compound; system; theory; remark; result
an isolated pair of neutral Se and Kr atoms; lowest electronic state found, the interaction energy over the bare nuclei's repulsion; scalar-relativistic r2SCAN; not checked against measurements; "screening function at an interatomic distance of 2.2 Å 0.000192; screening function at an interatomic distance of 2.4 Å 0.000158; screening function at an interatomic distance of 2.6 Å 9.89e-05; screening function at an interatomic distance of 2.8 Å 4.95e-05; screening function at an interatomic distance of 3 Å 2.23e-05; screening function at an interatomic distance of 3.25 Å 5.74e-06"
an isolated pair of neutral Be and Cd atoms; lowest electronic state found, the interaction energy over the bare nuclei's repulsion; scalar-relativistic r2SCAN; not checked against measurements; screening function at an interatomic distance of 2.6 Å -0.000120
an isolated pair of neutral He and Sr atoms; lowest electronic state found, the interaction energy over the bare nuclei's repulsion; scalar-relativistic r2SCAN; not checked against measurements; "screening function at an interatomic distance of 0.7 Å 0.0503; screening function at an interatomic distance of 0.8 Å 0.0380; screening function at an interatomic distance of 0.9 Å 0.0294; screening function at an interatomic distance of 1 Å 0.0229; screening function at an interatomic distance of 1.1 Å 0.0179; screening function at an interatomic distance of 1.2 Å 0.0138"
pair of neutral Cl and Kr atoms in vacuum; lowest electronic state found, the interaction energy over the bare nuclei's repulsion; scalar-relativistic r2SCAN; not checked against measurements; "screening function at an interatomic distance of 0.5 Å 0.0682; screening function at an interatomic distance of 0.6 Å 0.0461; screening function at an interatomic distance of 0.7 Å 0.0333; screening function at an interatomic distance of 0.8 Å 0.0250; screening function at an interatomic distance of 0.9 Å 0.0189; screening function at an interatomic distance of 1 Å 0.0142"